Calculated properties

Compound  Space group  System  Method  Remark  Phonon thermal conductivity at room temperature with the defect's mass mismatch but unchanged force constants [W m⁻¹ K⁻¹]
zincblende SiC  -  Au$_{C}$ defect, [defect] = 1×10²⁰ cm⁻³, q = +1, ignoring scattering from mobile carriers  r2SCAN + T-matrix and Boltzmann transport  this method missed its lab check on dopants that give free carriers; rough, as its electronic state depends on the k-points  164
rhombohedral ZnInGaO$_4$  R3m, no. 160  Re$_{In}$ defect, ordered approximant, 1e20 defects/cc, each with charge +1 and 3 unpaired e⁻, excl. free-carrier scattering, directional avg.  r2SCAN + T-matrix and Boltzmann transport  this method missed its lab check on dopants that give free carriers; leaves out scattering by the defect's spin or reorientation; the real, disordered material conducts heat much less well  22.1